r2SCAN gives Sc3CuNi2 (No. 123) a D(E) averaged from about 0.2 eV below to about 0.2 eV above EF of 0.658 states/eV per atom, a free-carrier plasma energy averaged over all directions of 5.777 eV, an intraband plasma energy for polarisation parallel to the basal plane of 6.139 eV, a c-axis unscreened plasma energy of 4.976 eV, a mean ρ0 × λ over crystal directions of 8.442 10⁻¹⁶ Ω m² and an in-plane ρλ product of 7.546 10⁻¹⁶ Ω m².